Computed values

* amorphous HfO2 with 6.7 OH per nm², reaction [C8H17O3P]H* + HfCp(NMe2)3 → [C8H17O3P]Hf(C5H5)(NMe2)2* + HNMe2 (HfCp(NMe2)3 = (cyclopentadienyl)tris(dimethylamido)hafnium) at a full inhibitor layer of octylphosphonic acid (bound by OctPO3H2 + OH* → PC8H17O3* + H* + H2O; 5.0 per nm²), 1.19 nm² cell, gas at 10 Pa: transition-state theory on r2SCAN+rVV10 (remark: not checked against measurements; from a constrained structure, not a true saddle; one patch of a glass that a learned potential made; the reference layer relaxed to a lower form; with estimated vibrations) Ea(from adsorbed state, 250 °C) in the Arrhenius rate law 7.48 eV, lg(A/s⁻¹) for the forward reaction of the adsorbed reactant, T = 250 °C 8.1, lg(k/s⁻¹) for the reaction starting from the adsorbed state, 250 °C -64.0, log10 of the reactive sticking probability at 250 °C -78.1